First-principles data

At the r2SCAN+rVV10 level, Ti on W's site in free-standing monolayer 2H-WSe2 shows a q at EF = E_VBM + Eg/2 of -1 e.